Computed values

1. tetragonal SrCa3Y2Hf8Cu3Te6 in I4/mmm: DFT (r2SCAN) magnetization M 0.0 μB per atom
2. Ti2Nb2W2HgBi in Cmcm: DFT (r2SCAN) bulk modulus B 122 GPa
3. cubic Nb3VO4 in Pm-3n: DFT (r2SCAN) rigidity modulus 141 GPa, elastic modulus (E) 355 GPa
4. cubic MgSc2O4 in Fd-3m: r2SCAN+rVV10 magnetization M 0.0 μB per atom
5. cubic Ti4Os2O(311) in Fd-3m: DFT (r2SCAN) γ_surf 2.5 J m-2
6. tetragonal PtTlPb in P4/mbm: r2SCAN+rVV10 rigidity modulus 23 GPa, elastic modulus (E) 64 GPa
7. tetragonal La3Ga14Pb2 in I4/mmm: DFT (r2SCAN) (remark: with spin-orbit coupling) energy above the lowest-energy combination of other phases 31 meV per atom
8. monoclinic LiCu5P2S8(023) in Pm: DFT (r2SCAN) (remark: perhaps lowered by a distortion) γ_surf 0.3 J m-2
9. cubic HfZr6Se8 in Fm-3m: DFT (r2SCAN) magnetization M 0.0 μB per atom
10. monoclinic PaSc5C5 in Cm: hybrid DFT (HSE06) computed VBM–CBM gap 0.5 eV
11. Cu3NiTe4 in I-42m: r2SCAN+rVV10 computed VBM–CBM gap 0.0 eV
12. tetragonal ordered Sn0.2Ge0.8 in I4_1/a: DFT (r2SCAN) density 5.40 g/cm³, energy above the lowest-energy combination of other phases 22 meV per atom, crystal binding energy relative to isolated atoms 3.72 eV atom⁻¹